Calculated properties

rutile SnO₂ [P4₂/mnm], Te_{Sn} center, 1 in 8
functional: HSE12
calculated largest eigenvalue gap in the neighborhood of the Fermi level: 2.056 eV
calculated energy separation between the highest filled and lowest empty states: 2.056 eV
measured: undoped SnO2 (rutile, P42/mnm): band gap 3.5 eV

MgNiO3 [R-3], neutral Mg-on-Ni antisite, 40-atom cell, from the pure elements
functional: hybrid DFT (HSE06)
remark: doubtful: it includes the strain energy of another functional's geometry
formation energy: 0.41 eV

ZnAg₅P [P4/mmm]
functional: DFT (r2SCAN)
electronic density of states near the Fermi level (within about 0.4 eV): 0.305 states/eV per atom

InGeO3 [P-31m]
functional: DFT (PBEsol)
average volume per atom: 14.6 Å³/atom

Co4Cu, (110) film, about 12 Å thick ({210} on the underlying cubic axes), with Pt for the outermost Co
functional: hybrid DFT (HSE06)
remark: doubtful
E_vac − EF: 4.51 eV

MoWS₄, S_{W}⁰ center in a sheet, 24-atom cell
functional: HSEsol
CBM depth below vacuum: 5.22 eV

MgSrBa₂ [P4mm], V_{Ba}⁰ center (13-fold site), 32-atom cell
functional: hybrid DFT (HSE06)
electronic density of states near the Fermi level (within about 0.4 eV): 1.140 states/eV per atom

MnNi5P [P4/mmm], Cu substituting for Ni (11-fold site), 1 in 20
functional: DFT (r2SCAN)
electronic density of states near the Fermi level (within about 0.4 eV): 0.558 states/eV per atom
spin polarization near EF: 8.60 %
total spin moment per cell: 18.26 μ_B
largest atomic spin magnetic moment: 3.811 μ_B

RbCdIrCl6 [P312]
functional: MACE-MPA-0+D3(BJ) (machine-learned potential)
single-crystal elastic constant C44: 8.00 GPa
ν (Hill average): 0.303
longitudinal acoustic velocity (polycrystalline average): 2.627 km/s
vt (polycrystal): 1.396 km/s
Debye temperature from elastic wave velocities: 150.2 K

perovskite NiLaO₃ [R3̄c]
functional: hybrid DFT (HSE06)
spin polarization near EF: 100 %
largest atomic spin magnetic moment: 1.212 μ_B

Cu₃Pt₂Ba [P6/mmm]
functional: SG4
electronic density of states near the Fermi level (within about 0.4 eV): 0.426 states/eV per atom

Pd₂Ti₂ZrHf [I4/mmm]
functional: DFT (PBEsol)
calculated bandgap energy: 0.00 eV

AuZr [P4/mmm]
functional: DFT (r2SCAN)
electronic density of states near the Fermi level (within about 0.2 eV): 1.063 states/eV per atom
mean Fermi velocity ⟨vF⟩: 5.258 10⁵ m/s

Ca4BiTe2Br [I4/mmm], (100) surface, 12.5 Å film
functional: hybrid DFT (HSE06)
calculated bandgap energy: 1.97 eV

thortveitite-type Sc₂Si₂O₇, Ni_{Sc} center, 1 in 6
functional: DFT (r2SCAN)
total spin moment per cell: 3.001 μ_B
largest atomic spin magnetic moment: 2.019 μ_B

Al₆PdLa₂ [P3̄m1]
functional: TASK
calculated bandgap energy: 0.00 eV

BiAgCs₂I₄Br₂ [I4/mmm]
functional: HSE06@PBE
calculated bandgap energy: 1.59 eV

ScAu2AgGa2 [P-3m1]
functional: PET-OMAD-S (machine-learned potential)
remark: without LO-TO splitting
highest Γ-point phonon frequency: 207 cm-1

MnFe [P-3m1]
functional: WC
remark: doubtful: it includes the strain energy of another functional's geometry
ΔHf: 0.09 eV/atom

Al₃Ga₃N₄P₂ [P3m1]
functional: r²SCAN+D3(BJ)-ATM
electronic density of states near the Fermi level (within about 0.4 eV): 0.041 states/eV per atom

GeGaSbSe, sheet
functional: DFT (PBEsol)
remark: doubtful
VBM depth below vacuum: 4.88 eV

Zn₄CdSeTe₄ (100) [Imm2], 8.6 Å film
functional: Stillinger-Weber (force field)
surface energy: 0.73 J m-2

AlGa₆As₇ [I4̄m2], S_{As} center (site 4 of 4), 1 in 14
functional: PBEsol+D3(BJ)
remark: doubtful: it includes the strain energy of another functional's geometry
energy of substitution: -0.07 eV

LiCd2AlSe4 [I-4], Ni substituting for Al, 1 in 5
functional: DFT (r2SCAN)
energy of substitution: 3.10 eV

Al₂Hg₄Cu₂Te₃Se₅ [Pm]
functional: DFT (PBEsol)
enthalpy of mixing ΔH_mix from the Pmn21 end members CuHg₂AlTe₄ and CuHg₂AlSe₄: 20.09 meV atom⁻¹

Ge2N2O [Cmc21]
functional: DD-r²SCANH
calculated largest eigenvalue gap in the neighborhood of the Fermi level: 5.595 eV
calculated energy separation between the highest filled and lowest empty states: 5.595 eV

TaW4Mo5 [P4/mmm], (101) surface, 12.4 Å film
functional: EAM (force field)
surface energy: 2.74 J m-2

Sr₃SbO₆ [R3̄], Y_{Sr} center (site 1 of 2), 1 in 12
functional: DFT (r2SCAN)
length of lattice vector a: 5.984 Å
c: 14.50 Å
⟨d⟩ from the doped site to its 6 NNs: 2.224 Å
relative change in mean atomic volume: -2.954 %

Zr3Sb4 [I4/mmm]
functional: DFT (PBEsol)
single-crystal elastic constant C33: 143.9 GPa
single-crystal elastic constant C44: 55.43 GPa
ν (Hill average): 0.226

Pt₂WTiSi₄ [P4/mmm], Nb_{Ti} center, 1 in 4
functional: DFT (r2SCAN)
energy of substitution: 0.38 eV

Hf2Ti4In2C [I4/mmm], (101) surface, 19.6 Å film
functional: DFT (PBEsol)
electronic density of states near the Fermi level (within about 0.2 eV): 1.057 states/eV per atom

Sc3RuAg2, (110) film, about 9 Å thick (on the ordered crystal's own axes), with Mg for the outermost Ag
functional: DFT (PBEsol)
electronic density of states near the Fermi level (within about 0.2 eV): 1.049 states/eV per atom